Calculated properties

BSn in R3m | HISS | mean atomic volume 16.3 Å³ per atom
MgGa2SnAs4 in I-42m | r2SCAN0 | theoretical smallest direct gap 1.915 eV